DFT results

Calculations on an N atom (bonded to 2 C and Zr, and to W of the surface; one of 2 alike) of intact adsorbed ZrCp(NMe2)3 on pristine tungsten (110) substrate (areal coverage of 0.88 per square nanometer) with r²SCAN ΔSCF on r²SCAN+rVV10 geometries (remark: its lab check passed, but had no case like this; partly dissociated, with a bond stretched by over 18%) yield a binding energy of the N 1s photoemission line (zero at the Fermi level, calibrated using one measured line) of 398.68 eV.
Calculations on HCl-exposed β-Si3N4(10-10) with 4.5 NH2/nm² and 4.5 NH/nm², after 4.5 HCl/nm² had adsorbed (1.32 nm² surface cell) with r²SCAN+rVV10 (remark: from a provisional projection) yield a mean ICOHP per H–N bond, added H with 1 N neighbours of -8.46 eV and an average H–N ICOBI of added H atoms coordinated to 1 N of 0.80.
With LAK with a full core hole on r²SCAN geometries, we obtain for an O atom (neighbours Ga at 1.87 Å (which has 4 O), In at 2.09 Å (5 O), In at 2.21 Å (7 O), Zn at 2.44 Å (5 O)) in amorphous oxide with a metal composition of In:Ga:Zn = 1:1:2 (quenched sample no. 5, free of defects, convolved with a 1 eV broadening function, energies calibrated on the observed peak of ZnO) (remark: not checked against measurements; a learned potential made the glass) an O K-edge absorption cross section at the 1st of 2 peaks of 0.55 Mb and a σ_abs at O K-edge peak 2 of 2 of 0.97 Mb.
Calculations on near-interface oxygen vacancy in a-La2O3/a-SiO2 (4.9 Å into a-La2O3 from interface 2, 4 La neighbors, E_F = E_VBM(a-La2O3), O2 molecule reference) with DFT-r2SCAN (remark: one site in one model; not checked against measurements) yield a formation energy of the defect with charge q = +1 of 3.12 eV and a formation energy of the defect with charge q = 0 of 6.69 eV.
Calculations on Pt_{Ga} in hexagonal gallium mononitride (charge +2, spin 1/2, about Cs symmetry, nucleus: Ga with 4 N at 1.93 to 2.02 Å, 3.27 Å from the atom with the most spin, mean of 2 alike) with DFT-HSE06 (remark: the isotropic part lacks core polarization) yield a ⁶⁹Ga isotropic hyperfine coupling of 10.9 MHz and an anisotropic part (A∥ − a_iso)/2 of the ⁶⁹Ga hyperfine interaction of 2.55 MHz.
With optB88-vdW//rev-vdW-DF2, we obtain for the reaction C2H2* → 2 CH* on Si-terminated Mo3Si(110) precovered with 17.7 Si per nm² (1.35 nm² cell) (remark: the same calculation in rev-vdW-DF2 missed its lab check on clean surfaces' barriers; the surface itself rearranges; an adsorbed state may be short-lived; the search may have missed a lower arrangement of the layer; the barrier may be too low, as DFT didn't follow the whole path) a reverse barrier referenced to the products adsorbed separately of 1.58 eV.
With RPBE on rescaled r²SCAN geometries, we obtain for one chlorine atom introduced into the amorphous W64B20N16 structure (in one cell, at the most stable site, with nearby atoms W 2.40, W 2.47, W 2.48, N 2.72, W 2.77 Å away, without zero-point energy) (remark: not checked against measurements; a most stable site has a host atom moved to another place, and a lower one may have been missed; a learned potential made the glass) a solution energy per atom at the most stable site relative to Cl2 gas of 0.98 eV.
Calculations on an As dangling bond (backed by three Ga) with added OH near the interface of HfO2 on GaAs(110) (d = 1.1 Å from interface 2 into GaAs, lower GaAs(110)/HfO2 interface) with DFT-HSE06 (remark: one site in one model; shallow levels aren't counted; a lower structure may be missing; the passivant doesn't stay bonded at the defect; the defect moves or rebonds away from this site; its depth differs with its charge) yield a thermodynamically stable charge state for E_F at the GaAs valence band maximum of -1 e and a stable charge q at the GaAs conduction-band edge Fermi level position of -2 e.